We ran HSE06+D3 on ClSbSe [P6_3mc] and found that its volume per atom is 28.7 Å³ per atom.
When NbRu3TaTi [P4mm] is calculated with r²SCAN+SOC, the density of states N(E) averaged over approximately EF ± 0.2 eV is 0.723 states/eV per atom.